{"formula": "a-Si3N4 with 4.3 NH2/nm² and 4.3 NH/nm²", "case": "reaction N-H* + MoCl5 → N-MoCl4* + HCl at a full inhibitor layer of HCOOH (bound by HCOOH + NH2* → CHO2* + NH3; 4.3 per nm²), less one molecule per cell,, 1.16 nm² periodic slab model", "xc": "r2SCAN+rVV10", "remark": "one patch of a glass that a learned potential made; the slab has a lower form", "reacting Mo-N distance at the transition state [Å]": 2.03, "reacting N-H distance at the transition state [Å]": 1.46, "reacting Mo-Cl distance at the transition state [Å]": 2.87, "reacting H-Cl distance at the transition state [Å]": 1.48}